DFT results

formula, symmetry, theory, result
triclinic Ag2 Cl8 Ir1 Rb1, No. 2, r2SCAN+rVV10, "sizes of spin moments (with spin-orbit coupling, Ag) 0.16 μB; sizes of spin moments (with spin-orbit coupling, Ir) 0.07 μB; net spin moment (with spin-orbit coupling) 0.77 μB per formula unit"
monoclinic Br4 F2 Ir1 K2, No. 12, r2SCAN+rVV10, "sizes of spin moments (with spin-orbit coupling, Ir) 0.15 μB"
monoclinic Cl4 Cs2 F2 Ir1, No. 12, r2SCAN+rVV10, "sizes of spin moments (with spin-orbit coupling, Ir) 0.01 μB"
monoclinic Ba3 O6 Pu1, No. 14, r2SCAN, "sizes of spin moments (with spin-orbit coupling, Pu) 0.11 μB"